According to r2SCAN+rVV10, the band of the rock of CH3 bonded to C (mixed with the wag of CH2 bonded to C and Mo; the lower in wavenumber of 2 such; one mode per cell) at the reacting site after the step O-MoCl4* + BEt3 → O-MoEtCl3* + BEt2Cl (earlier: MoCl5 binds at O-H and loses Cl as HCl) on α-cristobalite SiO2(101) with 4.9 single silanols per nm² (1.6 nm² cell) (remark: such values missed their lab check in r2SCAN+rVV10; the product may have lower forms) has a harmonic wavenumber of 902 cm-1 and a harmonic wavenumber with D in place of H of 666 cm-1.